Within r2SCAN meta-GGA, SrRhGa4 (space group Cmcm) is found to have an average QTAIM atomic volume of Sr of 17.8 Å^3, an average QTAIM atomic volume of Rh of 20.8 Å^3 and an average QTAIM atomic volume of Ga of 19.4 Å^3.

Within r2SCAN meta-GGA, Ca1 Ga2 La1 Pd4 (space group #187) is found to have an average QTAIM atomic volume of Ca of 13.7 Å^3, an average QTAIM atomic volume of La of 22.0 Å^3, an average QTAIM atomic volume of Pd of 22.2 Å^3 and an average QTAIM atomic volume of Ga of 17.5 Å^3.